Calculations on TaRuSi (Ima2) (+2% (001) biaxial strain) with DFT (r2SCAN) yield a volume of 14.9 Å³ per atom.
Calculations on K<sub>3</sub>MoBr<sub>6</sub> (Fm-3m) with DFT (PBEsol) yield a volume of 34.8 Å³ per atom.